According to r2SCAN+rVV10, a surface Ti atom (bonded to H and 7 Si, and to C and Al of the adsorbate; 0.1 Å above the adsorbate-free surface's top heavy atom) beside intact adsorbed AlMe2Cl on TiSi₂(001) (Strukturbericht C54, clean surface) (adsorption density 0.64 nm⁻²) (remark: the thin slab distorts; the surface is metastable, as it has a lower form; at best metastable, as a reacted form is lower) has a bond length d(Ti-H) of 2.15 angstrom, a shortest Ti–Si bond length of 2.57 angstrom, a length of the longest titanium–silicon bond of 2.91 angstrom, a substrate–adsorbate bond distance d(Ti–C) of 2.48 angstrom and a substrate–adsorbate bond distance d(Ti–Al) of 2.95 angstrom.
According to r2SCAN+rVV10, a surface Ti atom (bonded to H and 5 N; 0.1 Å below the adsorbate-free surface's top heavy atom) beside intact adsorbed SiH(NMe2)3 on TiN(100) (clean surface) (adsorption density 0.86 nm⁻²) has a bond length d(Ti-H) of 1.86 angstrom, a shortest Ti–N bond length of 2.05 angstrom and a length of the longest titanium–nitrogen bond of 2.23 angstrom.